Computed values

| formula | symmetry | system | theory | remark | result | expt. |
|---|---|---|---|---|---|---|
| the gas-phase dissociation NbO2F → NbOF + O | - | - | PBE0-D3(BJ)//ωB97X-D3(BJ) | not checked against measurements | energy required to break the bond at T = 0 K 6.58 eV | - |
| H-passivated Si(001) (2×1) in which the first atom's dimer partner is one As atom | - | reaction H* + H* → H2(g) (recombinative desorption) at neighbouring atoms of two dimers in one row (Si-H and Si-H), no H on As, 2.36 nm² surface cell | transition-state theory on RPBE//r²SCAN+rVV10 | r2SCAN+rVV10 missed its lab check on barriers | log10 k (k in s⁻¹) at 400 °C -1.6; log10 k (k in s⁻¹) at 600 °C 2.1; log10 k (k in s⁻¹) at 800 °C 4.3; log10 k (k in s⁻¹) at 1000 °C 5.9 | - |
| ML SnS (SnS structure) | - | at +4% strain along the zigzag axis with the other axis held, uniform polarization reversal at fixed lattice | HSE06 on r²SCAN+rVV10 geometries | not checked against measurements; not at this method's own saddle | polarization switching barrier 79.01 meV per 4-atom cell | - |
| polar orthorhombic Hf0.5Zr0.5O2(111) thin film (space group Pca2_1) with iridium (111) top and bottom electrodes shorted together | - | monodomain ordered-alloy ferroelectric 6 cation layers thick, fcc Ir constrained to its in-plane lattice, abrupt interfaces, polarization with respect to Fm-3m fluorite | LDA on r²SCAN+rVV10 geometries | the same calculation in HSE06 missed its lab check | electron Schottky barrier height with polarization pointing away from the interface 1.78 eV; electron barrier Φe at the interface with positive bound polarization charge 1.91 eV; hole Schottky barrier height with polarization pointing away from the interface 2.17 eV; hole injection barrier at the electrode to which the polarization points 2.04 eV | - |
| pair of neutral Zn and Ga atoms in vacuum | - | zero of energy at infinitely separated atoms, lowest electronic state obtained | scalar-relativistic ωB97M-V | not checked against measurements | interaction energy at a separation of 2 Å 1.171 eV; interaction energy at a separation of 2.2 Å 0.293 eV; interaction energy at a separation of 2.4 Å -0.074 eV | - |
| an isolated pair of neutral Ne and Re atoms | - | lowest electronic state found, spin-unrestricted | scalar-relativistic PBE0 | unlike r2SCAN's | number of excess majority-spin electrons at a distance of 1.2 Å 1; number of excess majority-spin electrons at a distance of 1.6 Å 5 | - |
| ZrCl4 on the clean wurtzite ZnO(10-10) surface | - | 0.75 intact molecules per nm² | HSE06-D3//r²SCAN+rVV10 | not checked against measurements | E_slab+ads − E_slab − E_ads,free -4.33 eV | - |
| indium zinc oxide (amorphous, 1 In per 1 Zn) | - | In atom (neighbours O at 2.14, 2.17, 2.19, 2.21, 2.22 and 2.35 Å; nearest metal Zn at 2.91 Å; 4.28 Å from the defect) at interstitial H (charge 0; as H on metal; nearest metals Zn at 1.7 Å, In at 2.1 Å, In at 2.4 Å, In at 3.0 Å and In at 3.3 Å) | r²SCAN | a learned potential made the glass; the structure isn't a minimum in HSE06; this form is never the stable one in HSE06 | integrated s spin density within the atom's PAW sphere -0.002 electrons; spin-up minus spin-down p occupancy of the atom's PAW sphere 0.000 electrons; local d spin magnetization in the PAW sphere 0.001 electrons | - |
| the gas-phase dissociative ionization e⁻ + Ga(SiCl3)Cl2 → GaCl2 + SiCl3⁺ + 2 e⁻ | - | - | ωB97M-V//ωB97X-D3(BJ) | not checked against measurements | thermochemical threshold at 0 K 10.62 eV | - |
| adsorbate-free Ru(0001) | - | C atom (bonded to 3 H and C; one of 2 alike) of intact adsorbed tricarbonyl(2,3-dimethylbutadiene)ruthenium, surface concentration Γ = 0.99 nm⁻² | PBEsol ΔSCF on r²SCAN+rVV10 geometries | not checked against measurements; at best metastable, as a reacted form is lower; the hole is probably overscreened in this small cell; a charge-transfer final state, so the main line may lie higher | core-level C 1s binding-energy shift (relative to C bonded to 3 H and C in gaseous Ru(dmbd)(CO)3, after adding the adsorbate-free surface's work function) -0.79 eV | - |
| amorphous Si3N4 with 4.3×10¹⁴ cm⁻² NH2 and 4.3×10¹⁴ cm⁻² NH | - | reaction [CH2O3S]H* + RuO4 → [CH2O3S]ORuO2(OH)* at a full inhibitor layer of methanesulfonic acid (bound by MeSO3H + NH2* → CH3SO3* + NH3; 3.4 per nm²), 1.16 nm² surface unit cell, gas-phase pressure of 10 Pa | transition-state theory on optB88-vdW//r²SCAN+rVV10 | not checked against measurements; an unconfirmed saddle; its edge-sharing tetrahedra may be unusually reactive; one patch of a glass that a learned potential made; the slab has a lower form; with estimated vibrations | common logarithm of the net per-site reaction rate in s⁻¹ at 150 °C, competition from other reactions ignored -13.8; common logarithm of the net per-site reaction rate in s⁻¹ at 250 °C, competition from other reactions ignored -11.1; common logarithm of the net per-site reaction rate in s⁻¹ at 350 °C, competition from other reactions ignored -9.4 | - |
| cubic GaAs | - | Cr_Ga, M_tot = 3 μ_B at q = 0, M_tot = 4 μ_B at q = -1 | HSE | - | acceptor ionization energy (0/1-) 0.62 eV; trap depth Ec − Et (0/1-) 0.73 eV | GaAs (F-43m): defect level above the valence band 0.79 eV (for Cr, single acceptor), defect level below the conduction band 0.76 eV (for Cr, deep acceptor) |
| the gas-phase reaction Zn(CH2SiMe3)Cl → ZnCl + CH2SiMe3 | - | - | PBE0-D3(BJ) | - | Zn-C bond length to the leaving ligand in the reactant 1.908 Å; sum of Wiberg-Mayer bond orders to the leaving ligand 0.62; relaxed force constant of the dissociating bond 237 N/m; net Bader charge on the leaving group in the reactant -0.31 e; unrelaxed electronic dissociation energy 349 kJ/mol | - |
| H-terminated Si(001)-(2×1) with a subsurface C neighbour (one atom, just below the reaction site) | - | reaction H* + H* → H2(g) (recombinative desorption) at the two atoms of one dimer (Si-H and Si-H), A = 2.36 nm² per surface cell | transition-state theory on HSE06-D3(BJ)//r²SCAN+rVV10 | r2SCAN+rVV10 missed its lab check on barriers | log10 k (k in s⁻¹) at 400 °C -5.7; log10 k (k in s⁻¹) at 600 °C -1.3; log10 k (k in s⁻¹) at 800 °C 1.5; log10 k (k in s⁻¹) at 1000 °C 3.4 | - |
| O on S's site in free-standing monolayer 1T-PtS2 | - | - | r²SCAN+rVV10 | such values missed their lab check | acceptor ionization energy (0/1-) 2.34 eV; trap depth Ec − Et (0/1-) -0.27 eV; ε(0/-1) vs. vacuum -4.34 eV | - |
| (100) surface of Si0.5Ge0.5 in the 2×1 reconstruction with one Cl at each end of every dimer | - | etch step (*Ge)SiCl3 → *GeCl + SiCl2(g) (SiCl2 leaving; once the site has reacted with 2 Cl2), at the Si that starts bonded to Cl at 2.07, Cl at 2.07, Cl at 2.08, Cl at 2.69 and Ge at 2.55 Å, whose 2.07 Å bond breaks, whose 2.55 Å bond breaks, 1.22 nm² cell | HSE06-D3(BJ)//r²SCAN+rVV10 | r2SCAN+rVV10 missed its lab check on barriers; includes the strain of a crowded layer; one random arrangement of the alloy; other bonds change too | overall energy barrier (largest increase from any state to a subsequent one, including desorption) 1.32 eV | - |
| amorphous MoO3 with an OH density of 4.1 nm⁻², as a model of native Mo oxide | - | full inhibitor layer of acetic acid (bound by AcOH + OH* → C2H3O2* + H2O), inhibitor coverage 4.1 nm⁻² (molecules), 1.46 nm² cell | r²SCAN+rVV10 | one patch of a glass that a learned potential made; the full layer is unfavourable at 200 °C and 100 Pa | mean C-Mo bond length to the surface 2.57 Å; mean O-Mo bond length to the surface 2.15 Å; mean Bader charge of the largest adsorbed fragment of a molecule -0.56 e; change in surface dipole moment per simulation cell from the uninhibited surface (positive when its positive end faces outward) 1.37 e Å | - |
| gas-phase reaction Hf(CH3O)(MeCp)2(CH3) + HOSiH2OSiH2OH → Hf(OSiH2OSiH2OH)(CH3O)(MeCp)2 + CH4 | - | second reactant: a molecular model of a pair of neighbouring silanols; surface modeled: silica | transition-state theory with Eckart tunneling on r²SCAN-D4//ωB97X-D3(BJ) | not checked against measurements; a proton relay through the neighboring OH wasn't searched, and can be far lower | log₁₀ of the rate coefficient in cm³ molecule⁻¹ s⁻¹ at 100 °C in the high-pressure limit -18.7; log₁₀ of the rate coefficient in cm³ molecule⁻¹ s⁻¹ at 200 °C in the high-pressure limit -18.6; log₁₀ of the rate coefficient in cm³ molecule⁻¹ s⁻¹ at 300 °C in the high-pressure limit -18.6; log₁₀ of the rate coefficient in cm³ molecule⁻¹ s⁻¹ at 400 °C in the high-pressure limit -18.5 | - |
| Zn/Si co-substituted wurtzite GaN with cation-site fractions of 4.17% Zn and 4.17% Si | - | fully relaxed, single Ga44Zn2Si2N48 SQS | HSE | the same calculation in r2SCAN+rVV10 missed its lab check | optical dielectric constant normal to the c-axis 5.05; ε∞ (E ∥ c) 5.20 | - |
| transition state of the gas-phase reaction HfCpCl3 + HOSiH2OSiH2OH → Hf(OSiH2OSiH2OH)Cl3 + CpH | - | singlet path, step 2 of 2; path: direct proton transfer from the second OH; second reactant: a molecular model of a pair of neighbouring silanols; surface modeled: silica | ωB97X-D3(BJ) | - | absolute value of the imaginary frequency 1065 cm-1; additional inter-reactant Hf–O bond distance 2.17 Å; Mayer bond order (MBO) of the additional Hf–O bond linking the reactants 0.56; net Hirshfeld charge on the first reactant moiety 0.15 e | - |
| tetragonal (P42/nmc) phase of Hf0.5Zr0.5O2 doped with Er on 6.25% of cation sites, with 1.56% of the O sites vacant for charge compensation | - | fully relaxed, single Hf15Zr15Er2O63 SQS | GGA-PBEsol | the same calculation in r2SCAN+rVV10 missed its lab check | energy referenced to the polar Pca21 structure 18.9 meV per formula unit | - |
| C | Fd-3m | nitrogen on a carbon site at a coherent twin boundary (CTB) on (111), 0 charge state, its own carrier present, heavy-doping regime | r²SCAN | not checked against measurements | segregation energy at the site closest to the fault plane (negative = bound) -0.051 eV; ΔE_seg (most favorable site near the fault, negative = segregation favored) -0.116 eV | - |
| acid hydrolysis of the Si–O bond in Si(OH)3-OSn(OH)3 (tin silicate cluster model) with H3O⁺ in aqueous solution | - | plus 3 explicit H2O, etchant conc. 1 M, proceeding associatively | PBE0-D3(BJ)/SMD//B3LYP-D4 | this method missed its lab check; includes the metal's uptake of water; the metal may hold too few waters; forms with a further bridge, which can be much lower, were left out | ΔGPC relative to isolated reactants (T = 25 °C) -15.8 kJ/mol | - |
| complex of Mo-site vanadium and a neighboring hydrogen adatom in freestanding single-layer 2H-MoTe2 | - | - | dielectric-dependent range-separated hybrid r²SCAN | the defect holds the carrier little better than the perfect sheet does; the same atoms are lower as another defect; such values missed their lab check | trap level Et − Ev (1-/2-) 2.14 eV; trap depth Ec − Et (1-/2-) -0.24 eV; ε(-1/-2) vs. vacuum -3.26 eV | - |